Simulation summary

Compound  Symmetry  Case  Theory  Remark  Result
second transition state in the aqueous cleavage of the Ge-H bond of Ge(GeH3)F2-H (a cluster model of germanium) by HF2⁻  -  3 further explicit waters, etchant at 1 mol/L, associative path; at this point: Ge-F forms and 2 H transfers  B3LYP-D4/C-PCM  -  Ge-H bond distance (bond to the leaving group) 1.538 angstrom; abs(ν_imag) 486 cm^-1; d(Ge–F) of the forming bond 2.070 angstrom; ∠(incoming group···central atom–leaving group) 85 degrees
free-standing (001)-oriented anatase TiO2 film (I41/amd, 6 cation layers thick)  -  2×2 cell, with 1 NH3 taken up on each face per 57 Å² cell  one-shot HSE06 on r2SCAN+rVV10 orbitals and geometries  not checked against measurements; sensitive to the arrangement of H; one-shot gaps come out too wide in this compound; the k-mesh can miss a band edge  EA (average of both surfaces) 4.66 eV; calculated energy band gap (counting any surface states) 3.58 eV
titanium disilicide  Fddd  interstitial N diffusion  PBEsol on rescaled r2SCAN geometries  not checked against measurements  3D migration energy barrier E_m without zero-point correction 0.89 eV; activation energy for three-dimensional migration including r2SCAN zero-point energy 0.85 eV
non-crystalline In-Ga oxide of metal composition In:Ga = 3:1  -  O atom (bonded to 3 In; 2.57 Å from the defect) at interstitial H (charge -1; as H on metal; nearest metals In at 1.9 Å, In at 2.0 Å, Ga at 3.0 Å, In at 3.1 Å and In at 3.4 Å)  r2SCAN  such values missed their lab check; a learned potential made the glass; usually not the lowest form at this charge; includes a lasting rearrangement of the glass  C_Q (e²qQ/h) of ¹⁷O 4.75 MHz; η (EFG) 0.85
Si(111) with a full monolayer of H, one bound to each top Si atom  -  Cl atom (in ClF, which has no bond to the surface; bonded to F) of reacted ClF3 (split into ClF (with no bond to the surface) and 2 × F (on Si)), coverage 0.87 per nm²  r2SCAN ΔSCF on r2SCAN+rVV10 geometries  other products may be lower; less sure, as electrons probably drifted into a level that the hole pulls down; a charge-transfer final state, so the main line may lie higher  chlorine 2p3/2 ionisation energy referred to the adsorbate-free surface's vacuum level after calibration against a single measured line 204.24 eV
N-terminated rock-salt TaN(111) / MnP-type NiSi(010) junction  -  listed from the bottom up, matched at 10:3 surface cells, strained by up to 1.7%, each crystal's close-packed rows turned from the last one's by 7°  PBEsol  the same calculation in r2SCAN missed its lab check; an idealized interface  NiSi-on-TaN work of adhesion 1.67 J m-2
α-cristobalite SiO2(101) surface with 4.9 single silanol groups per nm²  -  intact adsorbed SiMe3(NEt2), coverage 0.61 per nm²  r2SCAN on r2SCAN+rVV10 geometries  -  adsorption-induced vacuum level shift ΔE_vac (relative to the surface without adsorbate) -0.48 eV
amorphous-phase InGaZnO4  -  Zn atom (bonded to 5 O; 3.97 Å from the defect) at an O vacancy (charge +2; the missing O was bonded to 1 In, 1 Ga and 2 Zn; nearest metals Zn at 1.9 Å, Ga at 2.1 Å, Zn at 2.5 Å, In at 3.0 Å and Ga at 3.1 Å)  HSE06 on r2SCAN geometries  such values missed their lab check; a learned potential made the glass; the sign means little, as η is near 1  ⁶⁷Zn C_Q -14.0 MHz